First-principles data

Within r2SCAN meta-GGA, a (102) slab of La$_{3}$GeC in Pnma, #62 is found to have a surface energy σ of 0.85 J/m².
A (010) slab of MgMoO$_{4}$ in P$\bar{1}$, #2 was studied in r2SCAN meta-GGA, where its surface energy σ equals 0.31 J/m².
Within r2SCAN meta-GGA, a (1$\bar{1}$0) slab of MgZnBeTe$_{3}$ in P1, #1 is found to have a surface energy σ of 0.41 J/m².
Within r2SCAN+rVV10, a (011) slab of CaP$_{2}$O$_{6}$N$_{2}$H$_{6}$ in P2$_{1}$/c, #14 is found to have a surface energy σ of 0.64 J/m².
Within r2SCAN meta-GGA, the (101) surface of SrCaZrTiN4 in P4mm is found to have a surface energy σ of 1.22 J/m².
A (100) slab of MgZn$_{2}$Be$_{3}$S$_{6}$ in Pna2$_{1}$, #33 was studied in r2SCAN meta-GGA, where its surface energy σ equals 0.54 J/m².
A (001) slab of Na$_{2}$HgSe$_{2}$ in C2/m, #12 was studied in r2SCAN+rVV10, where its surface energy σ equals 0.28 J/m².
Within r2SCAN meta-GGA, a (100) slab of Na$_{3}$LiMo$_{6}$Se$_{8}$ in P$\bar{1}$, #2 is found to have a surface energy σ of 0.41 J/m².
Within r2SCAN meta-GGA, a (10$\bar{1}$) slab of Rb$_{2}$CaZn$_{2}$Si$_{2}$H$_{10}$ in P$\bar{1}$, #2 is found to have a surface energy σ of 0.22 J/m².
Within GGA-PBEsol, a (013) slab of Ta$_{3}$VAsP$_{3}$ in Pmm2, #25 is found to have a surface energy σ of 2.44 J/m².
Within r2SCAN meta-GGA, a (104) slab of Sr$_{2}$CdS$_{2}$F$_{2}$ in P4$_{2}$/nmc, #137 is found to have a surface energy σ of 0.60 J/m².
The (10-14) surface of KNdS2 in R-3m was studied in r2SCAN+rVV10, where its surface energy σ equals 0.53 J/m².
Within r2SCAN meta-GGA, the (021) surface of Hf23TiO24N16 in Pmm2 is found to have a surface energy σ of 1.21 J/m².
Within r2SCAN+rVV10, the (0001) surface of Ga2Ge2SeS in R3m is found to have a surface energy σ of 0.13 J/m².
Within r2SCAN meta-GGA, a (101) slab of CsAlAs$_{2}$Se$_{5}$ in P1, #1 (remark: perhaps lowered by a distortion) is found to have a surface energy σ of 0.22 J/m².
A (201) slab of Zr$_{15}$Ag$_{2}$Hg$_{2}$Sb in P4$_{2}$/m, #84 was studied in r2SCAN+rVV10, where its surface energy σ equals 2.05 J/m².
A (110) slab of AgSbSiO$_{5}$ in C2/c, #15 was studied in r2SCAN meta-GGA, where its surface energy σ equals 1.18 J/m².
A (001) slab of Cs$_{2}$AgYBr$_{4}$Cl$_{2}$ in I4/mmm, #139 was studied in r2SCAN+rVV10, where its surface energy σ equals 0.30 J/m².
A (001) slab of CsRu$_{4}$GaAl$_{2}$Ge in P4/nmm, #129 was studied in r2SCAN+rVV10, where its surface energy σ equals 0.11 J/m².
A (211) slab of Cu$_{17}$AlP$_{9}$ in I$\bar{4}$m2, #119 was studied in r2SCAN meta-GGA, where its surface energy σ equals 0.94 J/m².
Within r2SCAN meta-GGA, the (10-13) surface of Mo2N3 in P63/mcm is found to have a surface energy σ of 1.83 J/m².
A (111) slab of Zn$_{7}$Be$_{24}$GeTe$_{32}$ in Cm, #8 was studied in r2SCAN meta-GGA, where its surface energy σ equals 0.33 J/m².
A (10$\bar{1}$0) slab of WO$_{3}$ in P6$_{3}$, #173 was studied in r2SCAN meta-GGA (remark: may be polar), where its surface energy σ equals 1.83 J/m².
Within GGA-PBEsol, a (112) slab of ThSiS$_{4}$ in I4$_{1}$/a, #88 is found to have a surface energy σ of 0.41 J/m².
Within r2SCAN+rVV10, a (112) slab of K$_{2}$TiS$_{3}$ in Cmcm, #63 is found to have a surface energy σ of 0.38 J/m².
Within r2SCAN meta-GGA, a (210) slab of Y$_{2}$Pd in Pnma, #62 is found to have a surface energy σ of 1.12 J/m².
A (100) slab of La$_{4}$Si$_{3}$ in I$\bar{4}$3d, #220 was studied in r2SCAN+rVV10, where its surface energy σ equals 1.11 J/m².
Within r2SCAN meta-GGA, a (0001) slab of Ni$_{6}$IrCu in P$\bar{6}$m2, #187 is found to have a surface energy σ of 2.07 J/m².
A (40$\bar{3}$) slab of La$_{2}$O$_{3}$ in C2/m, #12 was studied in r2SCAN meta-GGA, where its surface energy σ equals 0.66 J/m².
Within r2SCAN meta-GGA, a (101) slab of YNiSn$_{3}$ in Cmmm, #65 (treated as non-magnetic) is found to have a surface energy σ of 0.91 J/m².
Within r2SCAN meta-GGA, a (331) slab of Hf$_{2}$ReIr in Fm$\bar{3}$m, #225 is found to have a surface energy σ of 2.91 J/m².
Within r2SCAN+D4, a (0001) slab of Hf$_{3}$C$_{2}$Te$_{2}$ in R$\bar{3}$m, #166 is found to have a surface energy σ of 0.15 J/m².